First-principles data

When rhombohedral Rb2LiNp3O12 [R-3m, rhombohedral] is calculated with r2SCAN, the E_form is -2.58 eV atom⁻¹. When HfRhAu2 [Pmmn] is calculated with r2SCAN, the E_form is -0.62 eV atom⁻¹. We ran r2SCAN+U on CuTi3Sn2(PO4)6 [P1] and found that its E_form is -2.52 eV atom⁻¹. We ran r2SCAN on cubic K4CaZn3F12 [Im-3m, cubic] and found that its E_form is -3.04 eV atom⁻¹. We ran r2SCAN+U on orthorhombic Ti2SnTaO8 [Cmmm, orthorhombic] and found that its E_form is -2.90 eV atom⁻¹. When monoclinic BiCuTeO6 [Pc, monoclinic] is calculated with r2SCAN, the E_form is -0.93 eV atom⁻¹. We ran r2SCAN on tetragonal Zr2AuGe2 [P4/mbm, tetragonal] and found that its E_form is -0.66 eV atom⁻¹. When Cs2La2CeO6 [C2/m] is calculated with r2SCAN, the E_form is -3.03 eV atom⁻¹. When hexagonal ScRhAu [P63/mmc, hexagonal] is calculated with r2SCAN, the E_form is -0.75 eV atom⁻¹. We ran r2SCAN+U+rVV10 on tetragonal Rb3FeCl5 [I422, tetragonal] and found that its E_form is -1.92 eV atom⁻¹. When orthorhombic Sc2Co2Sn [Immm, orthorhombic] is calculated with r2SCAN, the E_form is -0.38 eV atom⁻¹. When Ra2NiTaO6 [Fm-3m] is calculated with r2SCAN+U, the E_form is -2.65 eV atom⁻¹. We ran r2SCAN+rVV10 on C9H8Br2O [P21/c] and found that its E_form is -0.12 eV atom⁻¹. When monoclinic MgPtAu4 [C2/c, monoclinic] is calculated with r2SCAN, the E_form is -0.27 eV atom⁻¹. We ran r2SCAN on Li5AgSe3 [C2/c] and found that its E_form is -1.21 eV atom⁻¹. We ran r2SCAN on tetragonal Ba3AgZn2 [P4/mmm, tetragonal] and found that its E_form is -0.18 eV atom⁻¹. We ran r2SCAN on tetragonal Sc5RhCu4 [P4/mmm, tetragonal] and found that its E_form is -0.42 eV atom⁻¹. We ran r2SCAN on Bi3O2(PO4)2 [P-1] and found that its E_form is -1.84 eV atom⁻¹. When tetragonal Ti4Ga5Al [P4/m, tetragonal] is calculated with r2SCAN, the E_form is -0.50 eV atom⁻¹. We ran r2SCAN+rVV10 on orthorhombic RbLiThSe3 [Cmcm, orthorhombic] and found that its E_form is -1.80 eV atom⁻¹. When monoclinic Li3MnV2Se6 [C2/m, monoclinic] is calculated with r2SCAN, the E_form is -1.11 eV atom⁻¹. When ScPd5Ag2 [I4/mmm] is calculated with r2SCAN, the E_form is -0.47 eV atom⁻¹. We ran r2SCAN on hexagonal CsCr3S3 [P63/m, hexagonal] and found that its E_form is -1.01 eV atom⁻¹. When orthorhombic FeNp2N3 [Immm, orthorhombic] is calculated with r2SCAN, the E_form is -1.26 eV atom⁻¹.